rhombohedral perovskite AlLaO3 | r²SCAN | calculated density: 6.51 g/cm^3 | formation energy ΔEcp relative to the most competing phases: -70 meV per atom | cohesive energy: 6.83 eV atom⁻¹ [experimental value: density = 6.51 g/cm³ (pseudocubic perovskite, single crystal, 298 K)]
monoclinic AuNaSe2 (P21/c, monoclinic) | r2SCAN+rVV10 | calculated density: 6.66 g/cm^3 | formation energy ΔEcp relative to the most competing phases: -45 meV per atom | cohesive energy: 3.17 eV atom⁻¹